DFT results

r2SCAN+rVV10 predicts that CdZn3Se4 in P-4m2 has a r.m.s. amplitude of thermal vibration of Cd along the c-axis at T = 298 K of 0.124 Å, an rms vibrational amplitude of cadmium in a direction perpendicular to c at 298 K of 0.135 Å, a r.m.s. amplitude of thermal vibration of Zn along the c-axis at T = 298 K of 0.117 Å, an rms vibrational amplitude of zinc in a direction perpendicular to c at 298 K of 0.116 Å, a r.m.s. amplitude of thermal vibration of Se along the c-axis at T = 298 K of 0.103 Å and an rms vibrational amplitude of selenium in a direction perpendicular to c at 298 K of 0.103 Å.
r2SCAN meta-GGA predicts that YOF in P21/c has a √⟨u_a²⟩ of Y at 298 K of 0.063 Å, a √⟨u_b²⟩ of Y at 298 K of 0.062 Å, a r.m.s. amplitude of thermal vibration of Y along the c-axis at T = 298 K of 0.064 Å, a √⟨u_a²⟩ of O at 298 K of 0.082 Å, a √⟨u_b²⟩ of O at 298 K of 0.069 Å and a r.m.s. amplitude of thermal vibration of O along the c-axis at T = 298 K of 0.071 Å.
r2SCAN+rVV10 predicts that Ba2Bi2O2Se3 in C2/m has a √⟨u_a²⟩ of Ba at 298 K of 0.101 Å, a √⟨u_b²⟩ of Ba at 298 K of 0.097 Å, a r.m.s. amplitude of thermal vibration of Ba along the c-axis at T = 298 K of 0.107 Å, a √⟨u_a²⟩ of Bi at 298 K of 0.108 Å, a √⟨u_b²⟩ of Bi at 298 K of 0.099 Å and a r.m.s. amplitude of thermal vibration of Bi along the c-axis at T = 298 K of 0.098 Å.
r2SCAN meta-GGA gives apatite-type Ba5V3O12F a r.m.s. amplitude of thermal vibration of F along the c-axis at T = 298 K of 0.248 Å and an rms vibrational amplitude of fluorine in a direction perpendicular to c at 298 K of 0.117 Å.
r2SCAN meta-GGA gives Li2PtO3 in C2/m a √⟨u_a²⟩ of O at 298 K of 0.078 Å, a √⟨u_b²⟩ of O at 298 K of 0.077 Å and a r.m.s. amplitude of thermal vibration of O along the c-axis at T = 298 K of 0.078 Å.
r2SCAN+U gives weberite-type Ag2NiCrF7 in Imma a √⟨u_a²⟩ of Cr at 298 K of 0.067 Å, a √⟨u_b²⟩ of Cr at 298 K of 0.076 Å, a r.m.s. amplitude of thermal vibration of Cr along the c-axis at T = 298 K of 0.087 Å, a √⟨u_a²⟩ of F at 298 K of 0.118 Å, a √⟨u_b²⟩ of F at 298 K of 0.133 Å and a r.m.s. amplitude of thermal vibration of F along the c-axis at T = 298 K of 0.132 Å.
r2SCAN+rVV10 predicts that Ca3SbP in Pnma has a √⟨u_a²⟩ of P at 298 K of 0.094 Å, a √⟨u_b²⟩ of P at 298 K of 0.100 Å and a r.m.s. amplitude of thermal vibration of P along the c-axis at T = 298 K of 0.100 Å.
r2SCAN meta-GGA gives 2H β-CuSCN a r.m.s. amplitude of thermal vibration of Cu along the c-axis at T = 298 K of 0.106 Å, an rms vibrational amplitude of copper in a direction perpendicular to c at 298 K of 0.160 Å, a r.m.s. amplitude of thermal vibration of C along the c-axis at T = 298 K of 0.100 Å, an rms vibrational amplitude of carbon in a direction perpendicular to c at 298 K of 0.144 Å, a r.m.s. amplitude of thermal vibration of N along the c-axis at T = 298 K of 0.100 Å and an rms vibrational amplitude of nitrogen in a direction perpendicular to c at 298 K of 0.178 Å.
r2SCAN+U predicts that NiFeO(PO4) in Pnma has a √⟨u_a²⟩ of Ni at 298 K of 0.075 Å, a √⟨u_b²⟩ of Ni at 298 K of 0.065 Å, a r.m.s. amplitude of thermal vibration of Ni along the c-axis at T = 298 K of 0.067 Å, a √⟨u_a²⟩ of Fe at 298 K of 0.068 Å, a √⟨u_b²⟩ of Fe at 298 K of 0.062 Å and a r.m.s. amplitude of thermal vibration of Fe along the c-axis at T = 298 K of 0.080 Å.
r2SCAN meta-GGA gives Zr3Pd4Bi2Sb2 in I-42m a r.m.s. amplitude of thermal vibration of Zr along the c-axis at T = 298 K of 0.073 Å, an rms vibrational amplitude of zirconium in a direction perpendicular to c at 298 K of 0.074 Å, a r.m.s. amplitude of thermal vibration of Pd along the c-axis at T = 298 K of 0.082 Å, an rms vibrational amplitude of palladium in a direction perpendicular to c at 298 K of 0.081 Å, a r.m.s. amplitude of thermal vibration of Bi along the c-axis at T = 298 K of 0.086 Å and an rms vibrational amplitude of bismuth in a direction perpendicular to c at 298 K of 0.074 Å.
r2SCAN meta-GGA gives BaAl2Si2O8 in C2/c a √⟨u_a²⟩ of Si at 298 K of 0.075 Å, a √⟨u_b²⟩ of Si at 298 K of 0.076 Å, a r.m.s. amplitude of thermal vibration of Si along the c-axis at T = 298 K of 0.074 Å, a √⟨u_a²⟩ of O at 298 K of 0.106 Å, a √⟨u_b²⟩ of O at 298 K of 0.106 Å and a r.m.s. amplitude of thermal vibration of O along the c-axis at T = 298 K of 0.102 Å.
r2SCAN meta-GGA gives YMgCuP2 in P3m1 a r.m.s. amplitude of thermal vibration of Y along the c-axis at T = 298 K of 0.085 Å, an rms vibrational amplitude of yttrium in a direction perpendicular to c at 298 K of 0.075 Å, a r.m.s. amplitude of thermal vibration of Mg along the c-axis at T = 298 K of 0.083 Å, an rms vibrational amplitude of magnesium in a direction perpendicular to c at 298 K of 0.098 Å, a r.m.s. amplitude of thermal vibration of Cu along the c-axis at T = 298 K of 0.171 Å and an rms vibrational amplitude of copper in a direction perpendicular to c at 298 K of 0.097 Å.
r2SCAN meta-GGA gives Ti6O in P-31c a r.m.s. amplitude of thermal vibration of Ti along the c-axis at T = 298 K of 0.068 Å, an rms vibrational amplitude of titanium in a direction perpendicular to c at 298 K of 0.074 Å, a r.m.s. amplitude of thermal vibration of O along the c-axis at T = 298 K of 0.065 Å and an rms vibrational amplitude of oxygen in a direction perpendicular to c at 298 K of 0.072 Å.
r2SCAN meta-GGA predicts that Sr5Cr2N6 in C2/c has a √⟨u_a²⟩ of N at 298 K of 0.104 Å, a √⟨u_b²⟩ of N at 298 K of 0.097 Å and a r.m.s. amplitude of thermal vibration of N along the c-axis at T = 298 K of 0.088 Å.
r2SCAN meta-GGA gives Sr2Bi2O5 in P21/c a √⟨u_a²⟩ of O at 298 K of 0.115 Å, a √⟨u_b²⟩ of O at 298 K of 0.110 Å and a r.m.s. amplitude of thermal vibration of O along the c-axis at T = 298 K of 0.111 Å.
r2SCAN meta-GGA gives K4UO2(PO4)2 in P42/nmc a r.m.s. amplitude of thermal vibration of K along the c-axis at T = 298 K of 0.131 Å, an rms vibrational amplitude of potassium in a direction perpendicular to c at 298 K of 0.151 Å, a r.m.s. amplitude of thermal vibration of U along the c-axis at T = 298 K of 0.078 Å, an rms vibrational amplitude of uranium in a direction perpendicular to c at 298 K of 0.070 Å, a r.m.s. amplitude of thermal vibration of P along the c-axis at T = 298 K of 0.097 Å and an rms vibrational amplitude of phosphorus in a direction perpendicular to c at 298 K of 0.094 Å.
r2SCAN meta-GGA gives CaAl2O4 in P21/c a √⟨u_a²⟩ of O at 298 K of 0.097 Å, a √⟨u_b²⟩ of O at 298 K of 0.090 Å and a r.m.s. amplitude of thermal vibration of O along the c-axis at T = 298 K of 0.090 Å.
r2SCAN+U gives NiAu2F8 in P21/c a √⟨u_a²⟩ of Ni at 298 K of 0.089 Å, a √⟨u_b²⟩ of Ni at 298 K of 0.115 Å, a r.m.s. amplitude of thermal vibration of Ni along the c-axis at T = 298 K of 0.092 Å, a √⟨u_a²⟩ of Au at 298 K of 0.095 Å, a √⟨u_b²⟩ of Au at 298 K of 0.107 Å and a r.m.s. amplitude of thermal vibration of Au along the c-axis at T = 298 K of 0.096 Å.
r2SCAN meta-GGA predicts that NiIn2S4 in Imma has a √⟨u_a²⟩ of Ni at 298 K of 0.093 Å, a √⟨u_b²⟩ of Ni at 298 K of 0.100 Å, a r.m.s. amplitude of thermal vibration of Ni along the c-axis at T = 298 K of 0.093 Å, a √⟨u_a²⟩ of In at 298 K of 0.100 Å, a √⟨u_b²⟩ of In at 298 K of 0.093 Å and a r.m.s. amplitude of thermal vibration of In along the c-axis at T = 298 K of 0.095 Å.
r2SCAN meta-GGA gives Ag4Bi2O5 in Pnna a √⟨u_a²⟩ of Ag at 298 K of 0.124 Å, a √⟨u_b²⟩ of Ag at 298 K of 0.134 Å, a r.m.s. amplitude of thermal vibration of Ag along the c-axis at T = 298 K of 0.130 Å, a √⟨u_a²⟩ of Bi at 298 K of 0.101 Å, a √⟨u_b²⟩ of Bi at 298 K of 0.106 Å and a r.m.s. amplitude of thermal vibration of Bi along the c-axis at T = 298 K of 0.109 Å.
r2SCAN meta-GGA predicts that La2EuS4 in I-42d has a r.m.s. amplitude of thermal vibration of La along the c-axis at T = 298 K of 0.081 Å, an rms vibrational amplitude of lanthanum in a direction perpendicular to c at 298 K of 0.087 Å, a r.m.s. amplitude of thermal vibration of Eu along the c-axis at T = 298 K of 0.100 Å, an rms vibrational amplitude of europium in a direction perpendicular to c at 298 K of 0.088 Å, a r.m.s. amplitude of thermal vibration of S along the c-axis at T = 298 K of 0.090 Å and an rms vibrational amplitude of sulfur in a direction perpendicular to c at 298 K of 0.091 Å.
r2SCAN meta-GGA gives In2SnO5 in Cmcm a √⟨u_a²⟩ of In at 298 K of 0.067 Å, a √⟨u_b²⟩ of In at 298 K of 0.064 Å, a r.m.s. amplitude of thermal vibration of In along the c-axis at T = 298 K of 0.069 Å, a √⟨u_a²⟩ of Sn at 298 K of 0.066 Å, a √⟨u_b²⟩ of Sn at 298 K of 0.062 Å and a r.m.s. amplitude of thermal vibration of Sn along the c-axis at T = 298 K of 0.056 Å.
r2SCAN+rVV10 predicts that RbGaS2 in C2/c has a √⟨u_a²⟩ of S at 298 K of 0.122 Å, a √⟨u_b²⟩ of S at 298 K of 0.122 Å and a r.m.s. amplitude of thermal vibration of S along the c-axis at T = 298 K of 0.116 Å.
r2SCAN+rVV10 gives patronite VS4 in C2/c a √⟨u_a²⟩ of V at 298 K of 0.105 Å, a √⟨u_b²⟩ of V at 298 K of 0.119 Å, a r.m.s. amplitude of thermal vibration of V along the c-axis at T = 298 K of 0.113 Å, a √⟨u_a²⟩ of S at 298 K of 0.123 Å, a √⟨u_b²⟩ of S at 298 K of 0.140 Å and a r.m.s. amplitude of thermal vibration of S along the c-axis at T = 298 K of 0.133 Å.
r2SCAN meta-GGA predicts that Na2MgGeO4 in Pc has a √⟨u_a²⟩ of Ge at 298 K of 0.079 Å, a √⟨u_b²⟩ of Ge at 298 K of 0.076 Å, a r.m.s. amplitude of thermal vibration of Ge along the c-axis at T = 298 K of 0.077 Å, a √⟨u_a²⟩ of O at 298 K of 0.104 Å, a √⟨u_b²⟩ of O at 298 K of 0.102 Å and a r.m.s. amplitude of thermal vibration of O along the c-axis at T = 298 K of 0.098 Å.
r2SCAN+U gives AgFe(CO3)2 in R-3 a r.m.s. amplitude of thermal vibration of O along the c-axis at T = 298 K of 0.119 Å and an rms vibrational amplitude of oxygen in a direction perpendicular to c at 298 K of 0.087 Å.
r2SCAN+rVV10 predicts that Ba3SrS4 in Cmmm has a √⟨u_a²⟩ of S at 298 K of 0.102 Å, a √⟨u_b²⟩ of S at 298 K of 0.103 Å and a r.m.s. amplitude of thermal vibration of S along the c-axis at T = 298 K of 0.102 Å.
r2SCAN+rVV10 predicts that BaSnOTe in Pnma has a √⟨u_a²⟩ of O at 298 K of 0.118 Å, a √⟨u_b²⟩ of O at 298 K of 0.106 Å, a r.m.s. amplitude of thermal vibration of O along the c-axis at T = 298 K of 0.103 Å, a √⟨u_a²⟩ of Te at 298 K of 0.126 Å, a √⟨u_b²⟩ of Te at 298 K of 0.101 Å and a r.m.s. amplitude of thermal vibration of Te along the c-axis at T = 298 K of 0.110 Å.
r2SCAN meta-GGA gives BeGeN2 in Pna21 a √⟨u_a²⟩ of Be at 298 K of 0.067 Å, a √⟨u_b²⟩ of Be at 298 K of 0.065 Å, a r.m.s. amplitude of thermal vibration of Be along the c-axis at T = 298 K of 0.067 Å, a √⟨u_a²⟩ of Ge at 298 K of 0.049 Å, a √⟨u_b²⟩ of Ge at 298 K of 0.050 Å and a r.m.s. amplitude of thermal vibration of Ge along the c-axis at T = 298 K of 0.050 Å.
r2SCAN meta-GGA predicts that Fr2TlF3 in Cmcm has a √⟨u_a²⟩ of Fr at 298 K of 0.151 Å, a √⟨u_b²⟩ of Fr at 298 K of 0.155 Å, a r.m.s. amplitude of thermal vibration of Fr along the c-axis at T = 298 K of 0.160 Å, a √⟨u_a²⟩ of Tl at 298 K of 0.154 Å, a √⟨u_b²⟩ of Tl at 298 K of 0.139 Å and a r.m.s. amplitude of thermal vibration of Tl along the c-axis at T = 298 K of 0.160 Å.
r2SCAN meta-GGA gives GdPS in Pnma a √⟨u_a²⟩ of S at 298 K of 0.075 Å, a √⟨u_b²⟩ of S at 298 K of 0.073 Å and a r.m.s. amplitude of thermal vibration of S along the c-axis at T = 298 K of 0.081 Å.
r2SCAN meta-GGA gives Cs2TcF6 in P-3m1 a r.m.s. amplitude of thermal vibration of Cs along the c-axis at T = 298 K of 0.149 Å, an rms vibrational amplitude of cesium in a direction perpendicular to c at 298 K of 0.135 Å, a r.m.s. amplitude of thermal vibration of Tc along the c-axis at T = 298 K of 0.124 Å, an rms vibrational amplitude of technetium in a direction perpendicular to c at 298 K of 0.110 Å, a r.m.s. amplitude of thermal vibration of F along the c-axis at T = 298 K of 0.164 Å and an rms vibrational amplitude of fluorine in a direction perpendicular to c at 298 K of 0.151 Å.